First-principles data

gaseous SnCl(NMe2)2, name: chlorobis(dimethylamido)tin / binary-encounter-Bethe (BEB) theory on G0W0 levels//ωB97X-D3(BJ) (remark: not checked against measurements) / electron energy at the peak of the ionization cross section 69 eV
O vacancy plus H close to the interface between SiO₂ and a polar face of GaN, a-SiO₂/GaN(0001) Ga-face, interface 1, 1.2 Å into the a-SiO₂ / HSE06 (remark: one site in one model; a metastable level; includes a wider rearrangement of the stack; this method missed its lab check) / transition level above valence band of GaN (+1/0) 3.13 eV / transition level above valence band of GaN (0/-1) 2.65 eV
the gas-phase ligand exchange MoO2(acac)2 + BH3 → MoH(O)2(acac) + BH2OC(CH3)(CHC(CH3)(O)), acac: acetylacetonate / ωB97X-D3(BJ) / transition-state entropy at 298 K and 1 bar (relative to the separated reactants, singlet path, step 2 of 2) -148.2 J/(mol K) / zero-point contribution to the transition-state enthalpy (relative to the separated reactants, singlet path, step 2 of 2) 10.4 kJ/mol
gas-phase abstraction Rh(EtCp)(CO)2 + O → Rh(cyclo[C(CH2CH2)CHCHCHCH])(CO)2 + OH / ωB97X-D3(BJ) / reaction entropy at 298 K and 1 bar 32.3 J/(mol K) / zero-point contribution to the reaction enthalpy -17.9 kJ/mol
V atom inserted into amorphous W₄N, geometry-optimized from the largest cavities, site average / r2SCAN (remark: not checked against measurements; a learned potential made the glass) / solution energy (against bulk V) 0.00 eV
vapor-phase SiHCl insertion into a bond of MoO₂Br₂ producing MoO₂(SiHBrCl)Br / ωB97M-V//ωB97X-D3(BJ) (remark: this method missed its lab check on transition metals' reaction enthalpies; a species has a lower, rearranged form) / reaction enthalpy at 298 K -157.3 kJ/mol / Gibbs energy of reaction at 100 °C and 1 bar -97.5 kJ/mol / Gibbs energy of reaction at 200 °C and 1 bar -80.3 kJ/mol / Gibbs energy of reaction at 300 °C and 1 bar -63.2 kJ/mol / Gibbs energy of reaction at 400 °C and 1 bar -46.1 kJ/mol
WC (P-6m2), WC-type structure, under a constant hydrostatic pressure of 8 GPa, in shear on (0001) along [1-100], other stresses relaxed, stress and strain counted from the hydrostatic state / r2SCAN / distance between the W-C neighbours that the load stretches most (at 14% shear strain) 2.410 Å / distance between the W-C neighbours that the load stretches most (at 15.7% shear strain) 2.464 Å / distance between the W-C neighbours that the load stretches most (at 17.5% shear strain) 2.527 Å / distance between the W-C neighbours that the load stretches most (at 21% shear strain) 2.643 Å
amorphous GaZnO_x (Ga/Zn = 1/1), Zn atom (bonded to 4 O; 3.64 Å from the defect) at an O vacancy holding two H (charge +2; as one H on metal and a hydroxyl; the missing O was bonded to 2 Ga and 1 Zn; nearest metals Ga at 1.7 Å, Ga at 1.9 Å, Zn at 2.3 Å, Zn at 2.7 Å and Ga at 3.4 Å) / r2SCAN (remark: such values missed their lab check; a learned potential made the glass; the sign means little, as η is near 1) / quadrupole coupling C_Q of ⁶⁷Zn 23.9 MHz / field-gradient asymmetry η 0.95